| formula | symmetry | functional | result |
|---|---|---|---|
| Ni(C2H8N2)(C2O4) | C2/m | r²SCAN+rVV10 | electron effective mass along the b axis 1.6 m_e; me* (⊥ ab) 1.7 m_e; a-axis electron effective mass 2.9 m_e |
| Na2PaUS6 | P21/c | DFT-r2SCAN | electron effective mass at 21° from the normal to the bc plane 4.1 m_e; electron effective mass along the b axis 5.2 m_e |
| BaTbPuO6 | P-31c | DFT-r2SCAN | mn* parallel to the (001) plane 16 m_e; electron effective mass along c 27 m_e |
| C15H15IN2O4 | Cc | r²SCAN+rVV10 | electron effective mass at 12° from the normal to the bc plane 13 m_e |
| Li3HfV2S6 | C2/m | DFT-r2SCAN | electron effective mass along the b axis 14 m_e; electron m* at 6° relative to the a axis 30 m_e |
| Li2UF5 | Pmmn | r²SCAN+U | electron effective mass along c 0.64 m_e; a-axis electron effective mass 0.87 m_e; electron effective mass along the b axis 1.3 m_e |
| Sr2OsO5 | Pnma | DFT-r2SCAN | a-axis electron effective mass 1.6 m_e; electron effective mass along the b axis 2.6 m_e; electron effective mass along c 10 m_e |
| Li10Zn4O9 | P42/nmc | DFT-r2SCAN | mn* parallel to the (001) plane 0.59 m_e; electron effective mass along c 0.49 m_e |